DFT results

Within PW6B95-D3(BJ)//ωB97X-D3(BJ), the gas-phase oxidative addition Ni(CO)3 + H2 → NiH2(CO)3 (remark: the same calculation in ωB97M-V missed its lab check on transition metals' reaction enthalpies; a species has a lower, rearranged form; the path may end in a higher isomer of the product) is found to have a reaction enthalpy at 298 K of 72.2 kJ/mol. Bis(cyclopentadienyl)cobalt adsorbed on bare Cu(111) (0.88 nm² cell) was studied in transition-state theory on r2SCAN+rVV10, where its Arrhenius activation energy of molecular desorption (250 °C) equals 1.02 eV, its log10 of the prefactor of molecular desorption in s⁻¹ (250 °C) equals 17.0, its log10 of the rate constant of molecular desorption in s⁻¹ (150 °C) equals 4.9, its log10 of the rate constant of molecular desorption in s⁻¹ (250 °C) equals 7.2, its log10 of the rate constant of molecular desorption in s⁻¹ (350 °C) equals 8.8 and its log10 of the rate constant of molecular desorption in s⁻¹ (450 °C) equals 9.9. Within DFT-PBEsol, a substitutional vanadium dopant in face-centered cubic Co (remark: the same calculation in RPBE missed its lab check) is found to have a relaxation volume of 0.4 Å³, a slope of the formation energy with tensile biaxial strain in the (111) plane of -8 meV/% and a slope of the formation energy with tensile strain under uniaxial stress along [100] of -1 meV/%. An added F atom (bonded to 2 In at 2.09 to 2.15 Å with an angle of 109°; 1.5 Å into the amorphous In2O3 from the interface) at an O vacancy with added 2 F (charge 0; 0.8 Å into the amorphous In2O3 from the interface) in a stack of amorphous In2O3 capped with amorphous HfO2 was studied in r2SCAN ΔSCF on HSE06 geometries (remark: atoms' shifts narrowly missed their lab check; one small model of the interface), where its core-level F 1s binding energy (from the valence band maximum of amorphous In2O3, calibrated to one measured line) equals 682.70 eV. Within RPBE on r2SCAN+rVV10 geometries, one Ga adatom on free-standing monolayer 1H-MoS2 with a 21.8° pentagon-heptagon tilt boundary containing Mo-Mo bonds (remark: the same calculation in r2SCAN+rVV10 missed its lab check) is found to have a binding energy (at its deepest site, against the free atom, positive if bound) of 2.11 eV, an energy relative to the free atom (at the transition state for passing through) of -1.49 eV, an energy relative to an adatom on the pristine sheet (at its deepest site) of -1.35 eV and an energy relative to an adatom on the pristine sheet (at the transition state for passing through) of -0.73 eV. Within PBE0-D3(BJ), the gas-phase reaction HfCp(NMe2)3 → HfCpH(NMe2)2 + MeN=CH2 is found to have a magnitude of the transition state's imaginary frequency of 116 cm-1, a C-H distance in the transition state (breaking bond) of 2.167 Å, a Hf-N distance in the transition state (breaking bond) of 2.650 Å and a Hf-H distance in the transition state (forming bond) of 1.919 Å. Within HSE06 on r2SCAN+rVV10 geometries, α-PbO2-type TiO2 with 2 In for Ti and 2 Ta for Ti in 8 formula units (lowest arrangement found, stress-free, space group P-1) (remark: not checked against measurements; the α-PbO2-type cell's phonons weren't tested) is found to have a calculated band gap of 4.59 eV. Within r2SCAN-D4/SMD//B3LYP-D4 with no outer waters, the aqueous conversion of [Pb(C3H4N2)(H2O)4]²⁺ (roughly square pyramidal, singlet, ligand bound by 1 ring N, protonated at ring N) to [Pb(C3H4N2)(H2O)3]²⁺ (seesaw, singlet, ligand bound by 1 ring N, protonated at ring N) (balanced by liquid water; ligand, in any protonation state: pyrazole) (remark: not checked against measurements) is found to have a standard Gibbs energy change at 25 °C of -4.6 kJ/mol. The reaction Ru(EtCp)2 → C14H17Ru* + H* (by C-H scission; Ru(EtCp)2 = bis(ethylcyclopentadienyl)ruthenium) on amorphous WO3 with 4.1 OH per nm² (a model of tungsten's native oxide) (1.46 nm² cell) was studied in r2SCAN+rVV10 (remark: an unconfirmed saddle; one patch of a glass that a learned potential made), where its Bader charge of the reacting W atom at the transition state equals 2.96 e, its Bader charge of the reacting O atom at the transition state equals -0.95 e, its Bader charge of the reacting C atom at the transition state equals -0.38 e and its Bader charge of the reacting H atom at the transition state equals 0.30 e. Within HISS + transition-state theory with a kT/h prefactor, a C dangling bond (three Si back bonds) near the interface of SiO2 with the polar faces of 4H-SiC (0.8 Å into the 4H-SiC from interface 2, the C face, (000-1), of 4H-SiC against SiO2, total charge 0, reaction: C-H + HF → C-F + H2) (remark: one path at one site in one model; more than one step, with one saddle converged; not checked against measurements) is found to have a log10 of the zero-point-corrected forward rate per second (at 125 °C) of -56.9, a log10 of the zero-point-corrected forward rate per second (at 400 °C) of -28.1, a log10 of the zero-point-corrected reverse rate per second (at 125 °C) of -31.1 and a log10 of the zero-point-corrected reverse rate per second (at 400 °C) of -12.9. Within r2SCAN on r2SCAN+rVV10 geometries, an I atom (bonded to Si, and to Ti of the surface; one of 2 alike) of intact adsorbed SiH2I2 on bare C54-phase TiSi2(001) (coverage 0.64 per nm²) (remark: the thin slab distorts; the surface is metastable, as it has a lower form; at best metastable, as a reacted form is lower) is found to have a Bader charge of I (ground state) of -0.52 e, a Bader charge of I (with the core hole, counting its charge) of -0.06 e and an adsorbate's gain of Bader electrons with the core hole (which overstates the charge transfer) of 0.87. Within transition-state theory on PBE0-D3(BJ), the gas-phase reaction Nb(NtBu)(NEt2)3 + NH3 → Nb(NtBu)(NH2)(NEt2)2 + HNEt2 (remark: not checked against measurements; the barrier from the reactants' complex may be much higher) is found to have a log10 of the rate per molecule in s⁻¹ under 100 Pa of the co-reactant (200 °C) of -2.2, a log10 of the rate per molecule in s⁻¹ under 100 Pa of the co-reactant (300 °C) of -1.6 and a log10 of the rate per molecule in s⁻¹ under 100 Pa of the co-reactant (400 °C) of -1.0.